Compound, Symmetry, Method, Result
MgTa2Co3Sb3, "Cc, #9", DFT-r2SCAN, "electrons per atom (filled shells, Ta 5d) 4.1; band centre from the valence band top (filled shells, Ta 5d) -2.39 eV; electrons per atom (filled shells, Co 3d) 8.1; band centre from the valence band top (filled shells, Co 3d) -1.61 eV; electrons per atom (filled shells, Sb 5s) 1.5; band centre from the valence band top (filled shells, Sb 5s) -10.20 eV"
Ca2Co2Ge2N, "C2/m, #12", DFT-r2SCAN, formation energy -0.6 eV/atom
BaCa6Mg, "R-3m, #166", DFT-r2SCAN, permittivity at 633 nm (ε1) -9.0; permittivity at 633 nm (ε2) 5.6
Na2NpTiS4, "P2/m, #10", r2SCAN shifted to the HSE06 gap, refractive index at long wavelengths 3.28; electronic permittivity 10.7; refractive index at 589 nm 2.22; birefringence at long wavelengths 1.743; birefringence at 589 nm 1.368; onset of direct absorption at 1 per μm 1.03 eV